[DFT-PBEsol] 180° domain wall on the (31-40) plane in wurtzite AlN, kinked IDB*, kink spacing 3½ cells, migrating by kink motion, +5% biaxial strain perpendicular to the polar axis (remark: not checked against measurements): DW energy = 208.1 mJ/m², ΔE‡ for a one-step displacement of the whole domain wall, per wall area = 70.1 mJ/m², polarization change across the domain wall = 216.4 μC/cm2